Compound  Symmetry  System  Method  Remark  Result
monoclinic HfO2  P21/c  Bi on Hf's site, net spin 1 μB at charge 0 and 0 μB at charge -1  HISS  one charge is never the lowest (negative U); the host also self-traps holes; such values missed their lab check  vertical luminescence energy for valence-band hole capture, initial defect charge -1 1.44 eV; optical ionization energy (vertical) for hole detrapping from charge 0 3.53 eV
diamond cubic Si  Fd-3m  interstitial Sc, net spin 0 μB at charge +3 and 1 μB at charge +2  HISS  such values missed their lab check  Eem for electron capture at q = +3 (vertical, if radiative) 1.12 eV; vertical electron photoionization energy of the defect in charge state +2 1.24 eV; vertical luminescence energy for valence-band hole capture, initial defect charge +2 0.18 eV; optical ionization energy (vertical) for hole detrapping from charge +3 0.30 eV
beta-Si3N4  P63/m, No. 176  point defect C_i, total magnetization (μB): 1 for q = +1, 2 for q = 0, metastable minimum for q = +1  hybrid DFT (HSE06)  such energies were too low in their lab check  Eem for electron capture at q = +1 (vertical, if radiative) 1.96 eV; optical ionization energy (vertical) for hole detrapping from charge +1 3.80 eV